Simulation summary

Crystal & Case & Functional & Remark & Result \\
\hline
GaAs(001)-β2(2×4), clean & neutral O atom on As's site, 2.55 nm² supercell & r2SCAN+rVV10 & includes a rearrangement of the surface & average bond length between O in the outermost atomic layer and its host neighbors 1.97 Å \\
clean (110) surface of AlAs & neutral O atom on As's site, 1.36 nm² supercell & r2SCAN+rVV10 & includes a rearrangement of the surface; the dopant has lost some of that site's bonds & average bond distance ⟨r⟩ to the surrounding host atoms for O in the second atomic plane 1.88 Å; average bond distance ⟨r⟩ to the surrounding host atoms for O in the third atomic plane 1.90 Å \\